Simulation summary

crystal & symmetry & functional & result \\
\hline
Ca1 O12 P3 Ti1 W1 & Cc & r2SCAN+U & abs(CQ) for Ti 54.8 MHz; frequency of the uppermost Ti NQR line 11.7 MHz; tungsten electric field gradient (Vzz) -26.0 ×10²¹ V/m²; asymmetry parameter of the electric field gradient at W 0.79 \\
FeSb2F8 & P-1 & r2SCAN+U+rVV10 & electron occupation of the 2p subshell per fluorine atom 5.6; normalized first moment of the occupied F 2p projected density of states about the VBM -5.31 eV \\
TiRhIrPt & Pmmm & DFT-r2SCAN & abs. cross section per particle volume (small sphere in water, 400–700 nm) 5.7 μm²/μm³; abs. cross section per particle volume (small sphere in water, 700–1350 nm) 2.6 μm²/μm³ \\
Ca2 Mn2 O2 S1 Se1 & Cm & DFT-r2SCAN & ΔE to next VB (same spin) 0.13 eV \\
N1 O2 Sn1 Y1 & P6₃cm & DFT-r2SCAN & mean Y Bader volume 12.3 Å3; mean Sn Bader volume 12.5 Å3; mean O Bader volume 14.3 Å3; mean N Bader volume 15.2 Å3 \\
TlIn5S6 & P21/m & r2SCAN+rVV10 & nearest-neighbour In–S distance 2.50 Å; nearest-neighbour Tl–S distance 3.13 Å \\
C₁₀H₁₄CdN₄O₄ & P1̄ & r2SCAN+rVV10 & nearest-neighbour N–H distance 1.04 Å; nearest-neighbour C–H distance 1.08 Å; nearest-neighbour C–O distance 1.26 Å; nearest-neighbour C–N distance 1.34 Å; nearest-neighbour Cd–N distance 2.28 Å \\
L11 PtAg & R3̄m & DFT-r2SCAN & ħω_p 7.17 eV; root mean square (RMS) electron velocity on the Fermi surface 9.00 ×10⁵ m/s; product of resistivity and mean free path 8.73 ×10⁻¹⁶ Ω m²; minimum plasma energy ħω_p 5.58 eV; largest principal value of ωp 7.85 eV; resistivity–mean free path product along the best axis 7.27 ×10⁻¹⁶ Ω m² \\
Ag4In5Ga & C2/m & DFT-r2SCAN & ħω_p 6.50 eV; root mean square (RMS) electron velocity on the Fermi surface 10.1 ×10⁵ m/s; product of resistivity and mean free path 12.4 ×10⁻¹⁶ Ω m²; minimum plasma energy ħω_p 6.17 eV; largest principal value of ωp 6.90 eV; resistivity–mean free path product along the best axis 11.2 ×10⁻¹⁶ Ω m² \\
F6 In1 Li1 Mg1 & P4₂nm & r2SCAN shifted to the HSE06 gap & refractive index in the long-wavelength limit 1.43; electronic dielectric constant 2.05; refractive index at a wavelength of 589 nm 1.44; zero-frequency electronic birefringence Δn(0) 0.023; birefringence at a wavelength of 589 nm 0.023; Abbe number (νd) 95 \\
Co1 Nb1 Ni2 & Amm2 & DFT-r2SCAN & mean Bader charge on niobium atoms 1.27 e; mean Bader charge on cobalt atoms -0.37 e; mean Bader charge on nickel atoms -0.45 e \\
Ga3 Mg4 & P6₃/m & DFT-r2SCAN & interband ε2 at 0.5 eV 239; interband ε2 at 0.75 eV 156; interband ε2 at 1 eV 86; interband ε2 at 1.25 eV 64; interband ε2 at 1.5 eV 45; interband ε2 at 2 eV 20 \\
O8 Sc1 Se2 V1 & P2₁/c & r2SCAN + SOC & spin-orbit-induced spin splitting in the valence band 0.00 meV; linear-in-k valence-band spin-splitting parameter 0.00 eV Å; spin splitting of the conduction band 0.00 meV; spin-splitting coefficient α for conduction electrons 0.00 eV Å \\
Al2 B2 Ba1 O7 & R32 & DFT-r2SCAN & pressure coefficient of the band gap dE_g/dP 35.9 meV/GPa; theoretical derivative of the band gap with respect to ln V -3.48 eV; bulk modulus under hydrostatic loading 96.8 GPa \\
Ge1 La3 Se2 & Immm & r2SCAN+rVV10 & average imaginary part of the interband relative permittivity (800–2500 nm) 4.3 \\
Tl2Sc2UTe6 & C2/m & r2SCAN+rVV10 & electron effective mass me* along the b direction 4.8 m₀; me* at 2° from a 4.8 m₀; conduction-band effective mass at 2° from the normal to the (001) plane 29 m₀ \\